Crystal  Symmetry  Method  Bulk modulus B [GPa]
Pt6Fe7  R-3m  r2SCAN  211
strontium fluorotitanate  R-3  r2SCAN  3
Sc8IrGa2  C2/m  r2SCAN  77
Sn4CuNiSr2  Amm2  r2SCAN  59
Pt2IrRhLa6  R3  r2SCAN  39
Zn2La5O2  Ima2  r²SCAN+rVV10  59
AgRhSr2  Amm2  r2SCAN  38
TaNb12Sb3  Pmmm  r2SCAN  179
ZrSb4O12  I4/mmm  r2SCAN  163
La6Ge2PS3  C2/m  r²SCAN+rVV10  72
Ba2MgGa7  P-4m2  r2SCAN  50
rubidium ozonide  P21/c  r2SCAN  19
SnBaOS  Pbcm  r²SCAN+rVV10  28
Ba2FeUO6  Fm-3m  r²SCAN+U  146
magnesium metaphosphate  C2/c  r2SCAN  87
triclinic magnesium pyrovanadate  -  r2SCAN  88
Au2Rb4SbP  Amm2  r²SCAN+rVV10  21
Mo7Hf  Im-3m  r2SCAN  247
Cd5As3O12Cl  P63/m  r2SCAN  95
RuPt2  Immm  r2SCAN  269
La2WO6  C2/c  r2SCAN  107
PdCrTe4  P2/m  r²SCAN+rVV10  46
In5ZnCa2  I4/mmm  r2SCAN  44
MnTi2B2  P4/mbm  r2SCAN  239
Na4Mn2O5  Fddd  r²SCAN+U  88
Cu2YGdO4  P-3m1  r2SCAN  125
C2H8N8O6Sr  C2/c  r²SCAN+rVV10  37
Al2Zr3N  P4132  r2SCAN  149
ScSn  Cmcm  r2SCAN  76
Y2SeS2  Immm  r²SCAN+rVV10  56
ZrYS3  Pnma  r2SCAN  95
Pd2AsO4  P-1  r2SCAN  57